First-principles data

formula & space group & case & theory & remark & result \\
\hline
amorphous 3:1:2 indium-gallium-zinc oxide & - & O atom (bonded to 1 In and 2 Ga; to 1 In and 3 Ga without the defect; 2.21 Å from the defect) at an O vacancy holding one H (charge +1; as H on metal; the missing O was bonded to 2 In and 1 Ga; nearest metals In at 2.0 Å, In at 2.4 Å, Ga at 2.4 Å, Ga at 3.2 Å and Zn at 3.5 Å) & DFT-r2SCAN & not checked against measurements; a learned potential made the glass; without the cell's charged background, about 0.2 eV higher per unit of positive charge; with the core hole its sign may differ & initial-state O 1s binding-energy shift (relative to its element's mean in the defect-free film) -0.06 eV; initial-state O 1s binding-energy shift (relative to the same atom without the defect) 0.27 eV \\
oxygen interstitial defect in amorphous In-Ga-Zn oxide of metal composition In:Ga:Zn = 2:1:2 & - & at a site where it rests at charge 0 as a peroxide ion, with O bonded to Ga at 1.88 Å, Zn at 2.01 Å, and O bonded to In at 2.12 Å, Zn at 2.16 Å, In at 2.50 Å, Fermi level at the conduction band minimum, against ½O2 & DFT-HSE06 & a learned potential made the glass; not checked against measurements, and a related check on crystals missed; one site in one model & formation energy (charge 0) 1.01 eV; formation energy (charge -2) -0.63 eV \\
ScCl_ad on the Al3Sc(111) facet terminated by both Al and Sc and already bearing N adatoms at an areal density of 12.1 nm⁻² & - & 1.16 nm² surface supercell & rev-vdW-DF2 & the surface itself rearranges; the layer has a lower arrangement that the search missed; may include a further rebuilding of the surface & shortest bond from adsorbate Sc to surface Sc 2.75 Å; shortest bond from adsorbate Sc to surface Al 3.00 Å; shortest bond from adsorbate Cl to surface Al 2.45 Å; Sc-Cl bond length within the adsorbate 2.53 Å \\
methylated amorphous SiO2 with 2.8 × 10¹⁴ Si-CH3/cm² and 1.4 × 10¹⁴ OH/cm² (SiOCH model) & - & HfCl4 adsorbed on a full inhibitor layer of acetic acid (bound by AcOH + OH* → C2H3O2* + H2O; 0.7 per nm²), 1.45 nm² surface unit cell & transition-state theory on HSE06-D3(BJ)//r2SCAN+rVV10 & not checked against measurements; one patch of a glass that a learned potential made; the slab may have a lower form; with estimated vibrations & Arrhenius activation energy of molecular desorption (250 °C) 1.14 eV; log10 of the rate constant of molecular desorption in s⁻¹ (150 °C) 3.5; log10 of the rate constant of molecular desorption in s⁻¹ (250 °C) 6.1; log10 of the rate constant of molecular desorption in s⁻¹ (350 °C) 7.8 \\
F* on Mo(110) & - & - & detailed balance with unit sticking on RPBE//rev-vdW-DF2 & the same calculation in rev-vdW-DF2 missed its lab check on binding energies & log10 of the desorption rate constant in s⁻¹ (200 °C) -34.1; log10 of the desorption rate constant in s⁻¹ (300 °C) -25.6; log10 of the desorption rate constant in s⁻¹ (400 °C) -19.6 \\
Ru at the coincidence interface of Cu(111) with Ru(0001) & - & one solute per 0.72 nm² of interface, lattice-matched at 13:12 surface cells with a 16.1° twist, mismatch strain of -2.7% and -2.7% taken up by Ru & RPBE & the same calculation in r2SCAN missed its lab check; an idealized interface, with no sites tried inside the Ru; the conductor would break within itself first & Rice-Wang change in the work of separation per solute atom (negative if embrittling) (solute on the Ru fracture surface) 0.79 eV \\
MnP-type PtSi(010)–rock-salt TiN(111)–MnP-type PtSi(010) trilayer with 7 atomic planes of N-terminated TiN & - & bottom-to-top order, 3:13:3 commensurate interface supercell (surface cells per layer), max. strain 2.8%, layer-to-layer twist of close-packed rows 1°, then 1° & DFT-r2SCAN & an idealized interface; a lower structure may exist & interlayer spacing (between the lower PtSi and the TiN) 1.79 Å; shortest Si-N distance (between the lower PtSi and the TiN) 1.72 Å; shortest Si-Ti distance (between the lower PtSi and the TiN) 2.68 Å; shortest Pt-N distance (between the lower PtSi and the TiN) 2.04 Å; shortest Pt-Ti distance (between the lower PtSi and the TiN) 3.03 Å \\
gas-phase reaction BCl2(OPh) → BCl2 + OPh & - & - & a collision-limit estimate on ωB97M(2)//PBE0-D3(BJ) & not checked against measurements & log10 of an upper bound on the high-pressure rate constant in s⁻¹ (200 °C) -34.6; log10 of an upper bound on the high-pressure rate constant in s⁻¹ (300 °C) -25.1; log10 of an upper bound on the high-pressure rate constant in s⁻¹ (400 °C) -18.5 \\
gas-phase dissociative ionization e⁻ + BH(NMe2) → B(NMe2) + H⁺ + 2 e⁻ & - & - & r2SCAN-D4//ωB97X-D3(BJ) & not checked against measurements & thermochemical threshold energy at 0 K 16.88 eV \\
TiRhSi & Pnma & r2SCAN structure, axes b < a < c & LAK + Boltzmann transport with a constant mean free path & not checked against measurements & transverse orbital magnetoresistance Δρ/ρ (averaged over three axes, with field times mean free path at 100 T nm) 1.3 %; transverse orbital magnetoresistance Δρ/ρ (averaged over three axes, with field times mean free path at 1000 T nm) 34 %; longitudinal orbital magnetoresistance Δρ/ρ (averaged over three axes, with field times mean free path at 100 T nm) 0.74 %; longitudinal orbital magnetoresistance Δρ/ρ (averaged over three axes, with field times mean free path at 1000 T nm) 17 % \\
reaction Ru(PF3)* → Ru* + PF3* on Ru/Si-terminated CsCl-type RuSi(110) & - & - & harmonic transition-state theory on RPBE//rev-vdW-DF2 & the saddle has no imaginary mode on a rigid slab; the surface itself rearranges; an earlier saddle may be higher & log10 of the forward rate constant in s⁻¹ (200 °C) -2.2; log10 of the forward rate constant in s⁻¹ (300 °C) 0.3; log10 of the forward rate constant in s⁻¹ (400 °C) 2.0; log10 of the backward rate constant in s⁻¹ (300 °C, per site at unit coverages) 1.9 \\
am-InGaZnO4 & - & O atom (bonded to 1 In, 1 Ga and 1 Zn; 3.44 Å from the defect) at an O vacancy (charge 0; the missing O was bonded to 1 Ga and 2 Zn; nearest metals Zn at 1.8 Å, Zn at 2.4 Å, Ga at 3.5 Å, Zn at 3.6 Å and Zn at 3.6 Å) & DFT-r2SCAN & such values missed their lab check; a learned potential made the glass; it may ionize in a larger cell; includes a lasting rearrangement of the glass & quadrupole coupling C_Q of ¹⁷O 5.26 MHz; field-gradient asymmetry η 0.61 \\